DFT results

With DFT (r2SCAN), we obtain for the point defect Br_Se in BaYAgS2Se (space group Cmcm, No. 63) (1 out of 6) a ΔE_sub of 1.08 eV.
With DFT (r2SCAN), we obtain for Zn substituting for Al (site 3 of 3) in Sc2InAl3N6 (space group Pmm2) (1 in 12) a ΔE_sub of 4.13 eV.
Calculations on the point defect Mn_W in WAs2 (space group C2/m, No. 12) (1 out of 12) with hybrid DFT (HSE06) yield a ΔE_sub of 0.05 eV.
Calculations on the point defect Na_Nb (site 1 of 3) in BaNb7O9 (space group P4/mmm, No. 123) (1 out of 14) with DFT (r2SCAN) yield a ΔE_sub of 0.94 eV.
With DFT (r2SCAN), we obtain for Lu substituting for Sc (site 2 of 3) in Sc3HfC2Sb2 (space group P3m1) (1 in 12) a ΔE_sub of 0.17 eV.
With MACE-MPA-0 (machine-learned potential), we obtain for the point defect Zn_Mg in MgLaNi2P2 (space group P-3m1, No. 164) (1 out of 4) a ΔE_sub of 0.91 eV.
Calculations on the point defect Cu_Ag in La6AgGa (space group C2/m, No. 12) (1 out of 4) with DFT (r2SCAN) yield a ΔE_sub of 0.38 eV.
Calculations on the point defect Hf_Nb in Nb8Fe2PdSb4 (space group C2, No. 5) (1 out of 16) with DFT-PBEsol yield a ΔE_sub of -0.38 eV.
With MACE-MPA-0 (machine-learned potential), we obtain for the point defect Ge_C (site 2 of 2) in Zr5C4N (space group C2/m, No. 12) (1 out of 12) a ΔE_sub of 2.82 eV.
Calculations on the point defect Bi_Se (next to 6 Sn) in Sn2GeSeTe2 (space group P3m1, No. 156) (1 out of 6) with DFT (r2SCAN) yield a ΔE_sub of 1.39 eV.
With DFT (LDA), we obtain for Hg substituting for Zn in Ca3Ni2Zn2Sb4 (space group P-3m1) (1 in 6) (remark: doubtful: it includes the strain energy of another functional's geometry) a ΔE_sub of 0.07 eV.
With hybrid DFT (HSE06), we obtain for the point defect Hf_Nb in Nb2Zn3Ga (space group R-3m, No. 166) (1 out of 8) a ΔE_sub of -0.04 eV.
Calculations on the point defect Hf_Zr in CrB-type ZrAl (space group Cmcm, No. 63) (1 out of 12) with PET-OMat-S (machine-learned potential) yield a ΔE_sub of 0.16 eV.
Calculations on the point defect Au_Zn in TiZnIn2 (space group P4/mmm, No. 123) (1 out of 8) with DFT (LDA) (remark: doubtful: it includes the strain energy of another functional's geometry) yield a ΔE_sub of -0.57 eV.
Calculations on Cd substituting for Ca (4-fold site) in Ca3SnF2 (space group Cmcm) (1 in 12) with DFT (r2SCAN) yield a ΔE_sub of 2.56 eV.
Calculations on the point defect S_As in Rb2SrCaAs2 (space group P-4m2, No. 115) (1 out of 8) with PET-OMat-S (machine-learned potential) yield a ΔE_sub of -1.09 eV.
With hybrid DFT (HSE06), we obtain for the point defect Pt_Pd (site 3 of 3) in HfPd3Te7Se (space group P3m1, No. 156) (1 out of 9) (remark: doubtful: it includes the strain energy of another functional's geometry) a ΔE_sub of -0.35 eV.
With mBEEF, we obtain for the point defect Ag_Mg in MgYPd2 (space group P4/mmm, No. 123) (1 out of 8) (remark: doubtful: it includes the strain energy of another functional's geometry) a ΔE_sub of 0.97 eV.
With SevenNet-l3i5 (machine-learned potential), we obtain for the point defect Al_W in HfWSi (space group Pnma, No. 62) (1 out of 8) a ΔE_sub of 0.10 eV.
Calculations on the point defect B_C in SnC2O4 (space group C2/c, No. 15) (1 out of 12) with hybrid DFT (HSE06) (remark: doubtful: it includes the strain energy of another functional's geometry) yield a ΔE_sub of -0.18 eV.
With hybrid DFT (HSE06), we obtain for the point defect Au_Zn (site 1 of 2) in SrAg6Zn6 (space group C2/m, No. 12) (1 out of 12) a ΔE_sub of -0.49 eV.
With WC, we obtain for the point defect Br_O (site 1 of 5) in CaGe2O5 (space group P-1, No. 2) (1 out of 20) (remark: doubtful: it includes the strain energy of another functional's geometry) a ΔE_sub of 4.71 eV.
With hybrid DFT (HSE06), we obtain for the point defect Sn_As in La2PdZnAs2O2 (space group P-4m2, No. 115) (1 out of 8) a ΔE_sub of 0.32 eV.
Calculations on the point defect Au_Pt (next to 4 Co, 4 Mn, 2 Ni and 2 Pt) in Mn3Co2Pt2Ni5 (space group Pm, No. 6) (1 out of 4) with GAM (remark: doubtful: it includes the strain energy of another functional's geometry) yield a ΔE_sub of 0.67 eV.